{"compound": "Ru(0001) surface with a 1/4 ML p(2×2) oxygen adlayer in hcp hollow sites", "system": "surface Ru atom (bonded to H, O and 9 Ru; 1.1 Å below the adsorbate-free surface's top heavy atom; one of 2 alike) beside reacted SiH3(NEt2) (split into C4H11NSi (on O and Ru) and 2 × H (on Ru)), coverage = 0.99/nm2", "method": "RPBE ΔSCF on r2SCAN+rVV10 geometries", "remark": "its lab check passed, but had no case like this; other products may be lower", "Ru 3d5/2 binding energy (referenced to the Fermi level, calibrated to one measured line) [eV]": 279.94, "Ru 3d5/2 chemical shift referenced to the substrate's own Ru 3d5/2 line [eV]": -0.06}